Simulation summary

Q: What does HSE06 hybrid DFT give for the (010) surface of MgCdZn3Te5 (Cm) (6.6 Å film)?
A: The electron affinity is 3.29 eV.